Calculations on gaseous W(N2) (name: (dinitrogen)tungsten) with ωB97M-V without VV10//ωB97X-D3(BJ) (remark: not checked against measurements; a ground state's spin is unsure) yield an electronic contribution to the mean static polarizability of 13.6 Å³.
With ωB97M-V//ωB97X-D3(BJ), we obtain for the gas-phase dissociative electron attachment e⁻ + Sn(dmamp) → Sn + dmamp⁻ (dmamp: 1-dimethylamino-2-methyl-2-propoxo) (remark: not checked against measurements; an atom's spin-orbit lowering may be too small) a minimum energy thermochemically required for the reaction at 0 K of 1.79 eV.
Calculations on oxygen atom at a regular site near the amorphous SiO2/amorphous InGaZnO4 interface, structural model 2 (5.7 Å into the amorphous SiO2 from interface 1, total charge +1, reaction: O-H → H on another O, sought towards the channel's middle) with r2SCAN + transition-state theory with a kT/h prefactor (remark: one path at one site in one model; may include a change elsewhere in the stack; not checked against measurements) yield a lg(k_f/s⁻¹), ZPE-corrected, at 125 °C of 1.4, a lg(k_f/s⁻¹), ZPE-corrected, at 400 °C of 6.3, a log10(k_rev/s⁻¹) with zero-point energy correction at 125 °C of -0.4 and a log10(k_rev/s⁻¹) with zero-point energy correction at 400 °C of 5.3.
Calculations on the reaction C5H7O2* + H2 → Hacac + H* at a full inhibitor layer of acetylacetone (enol) (bound by Hacac + OH* → C5H7O2* + H2O; 3.0 per nm²) on monoclinic ZrO2(-111), hydroxylated (4.5 bridging OH per nm²) (in-plane cell area 1.33 nm², pressure of the gas 10 Pa) with transition-state theory on r2SCAN+rVV10 (remark: this method missed its lab check on layers' densities and losses; the loss may only thin the layer) yield a lg(r_net / s⁻¹) per site, competing pathways excluded, T = 150 °C of -24.6, a lg(r_net / s⁻¹) per site, competing pathways excluded, T = 250 °C of -19.1, a lg(r_net / s⁻¹) per site, competing pathways excluded, T = 350 °C of -15.5 and a lg(r_net / s⁻¹) per site, competing pathways excluded, T = 450 °C of -12.9.
Calculations on the gas-phase dissociative ionization e⁻ + Rh(MeCp)(CO) → Rh(MeCp)⁺ + CO + 2 e⁻ with ωB97M-V//ωB97X-D3(BJ) (remark: not checked against measurements; a ground state's spin is unsure) yield a minimum energy thermochemically required for the reaction at 0 K of 8.09 eV.
Calculations on the reaction C2H5* → H* + C2H4(g) (β-hydride elimination; the group's β H atom goes to the C atom that bore the alkyl) at two neighbouring top atoms (C-C2H5 and C-H) on otherwise H-terminated 4H-SiC(000-1) (lateral cell area of 0.98 nm²) with ωB97M-V//r2SCAN+rVV10 (remark: not checked against measurements) yield an energy of reaction to the separated products of 0.92 eV, a surface reaction energy excluding product desorption of 0.73 eV and a ΔE_des of the gaseous product of 0.19 eV.
With r2SCAN+rVV10, we obtain for tellurium-doped tetragonal-phase ZrO2 (P42/nmc), doping level 6.25% of cation sites (no applied stress, one SQS realization with cell contents Zr30Te2O64) an effective coordination of Te atoms of 4.4, an average bond length of Te of 2.057 angstrom, an effective coordination of Zr atoms of 6.5, an average bond length of Zr of 2.150 angstrom, an effective coordination of O atoms of 3.2 and an average bond length of O of 2.146 angstrom.
With DFT (PBEsol), we obtain for the close-packed step with a triangular microfacet (type B) between (111) terraces of CoSi2 (fluorite phase, stoichiometric monolayer step from vicinal (331), unreconstructed 7.6 Å terraces topped by an intact Si-Co-Si triple layer, PBEsol-preferred edge termination at the middle of the chemical potential range, its most undercoordinated atom Co with 6 neighbors) (remark: such dipoles came out smaller than the few measured ones) a dipole moment per step-edge period μ_step (positive for a work function decrease) of 0.146 D.
Calculations on a substitutional Cd atom in Ag with DFT (r2SCAN) (remark: the same calculation in PBEsol missed its lab check) yield a diagonal component of the isotropic elastic dipole tensor, P_11 = P_22 = P_33 (positive for lattice expansion) of 1.6 eV.
Calculations on a Hf atom (bonded to 4 Cl, and to 2 F of the surface) of intact adsorbed HfCl4 on AlN(0001) with 75% F coverage relative to the top-layer Al sites (surface concentration Γ = 1.00 nm⁻²) with HSE06 ΔSCF on r2SCAN+rVV10 geometries (remark: its lab check passed, but had no case like this; the slab has an unscreened polarization field; the slab's own field lowers the top's lines by roughly 0.55 eV against the substrate's; its calibration, in a metal, may not carry over; a bond of the surface opens; less sure for a transition metal in a compound) yield a Hf 4f7/2 BE (vs. E_vac of the adsorbate-free surface, one-point calibration to experiment) of 24.02 eV.
With LAK on r2SCAN geometries, we obtain for an O atom (bonded to 1 Ga and 2 Zn; 3.34 Å from the defect) at interstitial H (charge -1; as a hydroxyl; nearest metals Zn at 2.4 Å, Zn at 2.4 Å, Ga at 3.1 Å, In at 3.4 Å and Ga at 3.4 Å) in amorphous oxide with a metal composition of In:Ga:Zn = 1:1:4 (remark: such values missed their lab check; a learned potential made the glass; metals trap two of the electrons, and in HSE06 such forms are almost never as stable as charge +1) a C_Q(¹⁷O) of 4.67 MHz.
Calculations on TiPdGe in Pnma (r2SCAN cell and atomic positions, with c > a > b) with r2SCAN + Boltzmann transport with a constant relaxation time (remark: this method missed its lab check on Hall coefficients for a constant mean free path; its Fermi surface is small, so slight doping could change this greatly) yield a low-field Hall coefficient R_0 for H ∥ a at T = 295 K of -25.4 ×10⁻¹⁰ m³/C, an ordinary low-field Hall coefficient R_H for B ∥ b at 295 K (negative for electrons) of 68.2 ×10⁻¹⁰ m³/C, a R_H (ordinary, B → 0, B ∥ c, T = 295 K, negative if electron-like) of 33.8 ×10⁻¹⁰ m³/C and an orientationally averaged weak-field ordinary Hall coefficient at 295 K of 25.5 ×10⁻¹⁰ m³/C.